Simulation summary

hybrid DFT (HSE06) predicts that AgPt3O6 (space group Cmmm) has a sizes of the largest moments within atomic spheres (Ag) of 0.36 μB and a sizes of the largest moments within atomic spheres (O) of 0.21 μB.

hybrid DFT (HSE06) gives orthorhombic Ce3NbO7 (space group Cmcm, No. 63) a sizes of the largest moments within atomic spheres (Ce) of 0.94 μB.

hybrid DFT (HSE06) gives MgZnV4O10 (space group Amm2) a sizes of the largest moments within atomic spheres (V) of 0.71 μB.

hybrid DFT (HSE06) gives quadruple perovskite NdCu3Fe4O12 (remark: 4f moments left out) a sizes of the largest moments within atomic spheres (Fe) of 3.98 μB.

hybrid DFT (HSE06) gives RhF4 (space group P21/c) a sizes of the largest moments within atomic spheres (Rh) of 0.51 μB and a sizes of the largest moments within atomic spheres (F) of 0.16 μB.

hybrid DFT (HSE06) gives monoclinic Fe4GeO8 (space group C2/m, No. 12) a sizes of the largest moments within atomic spheres (Fe) of 3.99 μB and a sizes of the largest moments within atomic spheres (O) of 0.13 μB.

hybrid DFT (HSE06) gives Ce2SF4 (space group R-3m) a sizes of the largest moments within atomic spheres (Ce) of 0.95 μB.

hybrid DFT (HSE06) gives MnP4O12 (space group C2/c) a sizes of the largest moments within atomic spheres (Mn) of 2.60 μB.